Computed values

Task: estimate the r2SCAN on r2SCAN+rVV10 geometries result for a surface Ru atom (bonded to 9 Ru, and to N of the adsorbate; 0.1 Å above the adsorbate-free surface's top heavy atom; one of 2 alike) beside intact adsorbed SiMe2(NMe2)2 on bare Ru(0001) (coverage 0.99 per nm²).
Answer: ground-state Bader charge of Ru 0.07 e and q_Bader(Ru) with the core hole (hole charge included) -0.20 e